Simulation summary

Crystal  Symmetry  Method  Remark  Result
NdCrO4  I4_1/amd, #141  r2SCAN+U  4f levels left out; 4f moments left out  rate of change of the band gap with pressure 0.7 meV/GPa; calculated volume deformation potential of the band gap a_V -0.08 eV; calculated rate of change of the minimum vertical gap with the natural logarithm of volume -0.08 eV; logarithmic volume derivative of the magnetic moment 0.19; bulk modulus under hydrostatic loading 123 GPa
C13H9CoNO5  C2/c  r2SCAN+rVV10  -  rate of change of the band gap with pressure -72.2 meV/GPa; calculated volume deformation potential of the band gap a_V 1.63 eV; calculated rate of change of the minimum vertical gap with the natural logarithm of volume 1.62 eV; logarithmic volume derivative of the magnetic moment -0.01; bulk modulus under hydrostatic loading 22.6 GPa
RbIn(PO4)(OH)  P4_32_12, #96  r²SCAN  -  rate of change of the band gap with pressure 84.8 meV/GPa; calculated volume deformation potential of the band gap a_V -5.57 eV; calculated rate of change of the minimum vertical gap with the natural logarithm of volume -5.63 eV; bulk modulus under hydrostatic loading 65.7 GPa
Ce3(BO3)2Cl3  P6_3/m, #176  r2SCAN+U  -  rate of change of the band gap with pressure -7.2 meV/GPa; calculated volume deformation potential of the band gap a_V 0.47 eV; calculated rate of change of the minimum vertical gap with the natural logarithm of volume 0.47 eV; logarithmic volume derivative of the magnetic moment 0.04; bulk modulus under hydrostatic loading 65.7 GPa
PdS2O7  P2_1/c, #14  r²SCAN  -  rate of change of the band gap with pressure 0.6 meV/GPa; calculated volume deformation potential of the band gap a_V -0.02 eV; calculated rate of change of the minimum vertical gap with the natural logarithm of volume -0.08 eV; logarithmic volume derivative of the magnetic moment 0.02; bulk modulus under hydrostatic loading 29.9 GPa
Sr2CoO4  Cmce, #64  r2SCAN+U  -  rate of change of the band gap with pressure -45.5 meV/GPa; calculated volume deformation potential of the band gap a_V 5.31 eV; calculated rate of change of the minimum vertical gap with the natural logarithm of volume 1.04 eV; logarithmic volume derivative of the magnetic moment 0.28; bulk modulus under hydrostatic loading 117 GPa
Ba2ZnF6  Cmce, #64  r²SCAN  -  rate of change of the band gap with pressure 50.5 meV/GPa; calculated volume deformation potential of the band gap a_V -3.55 eV; calculated rate of change of the minimum vertical gap with the natural logarithm of volume -3.55 eV; bulk modulus under hydrostatic loading 70.3 GPa
MoTeS  R3m  r2SCAN+rVV10  -  rate of change of the band gap with pressure -69.4 meV/GPa; calculated volume deformation potential of the band gap a_V 2.84 eV; calculated rate of change of the minimum vertical gap with the natural logarithm of volume -1.17 eV; bulk modulus under hydrostatic loading 40.9 GPa